First-principles data

Cu2CdSnSTe3 (Cm) by DFT-r2SCAN -> shortest Cu nearest-neighbour distance 2.289 Å, longest Cu–X distance (X = first-shell neighbor) 2.289 Å
Cu3AgIn (Cm) by DFT-r2SCAN -> shortest Cu nearest-neighbour distance 2.526 Å, longest Cu–X distance (X = first-shell neighbor) 2.983 Å
Cu2In2S3Te (C2) by DFT-r2SCAN -> shortest Cu nearest-neighbour distance 2.309 Å, longest Cu–X distance (X = first-shell neighbor) 2.594 Å
CaCdCu4O6 (Pmm2), +3% biaxial strain in the (100) plane by DFT-r2SCAN (remark: doubtful: two programs disagree under PBEsol) -> shortest Cu nearest-neighbour distance 1.879 Å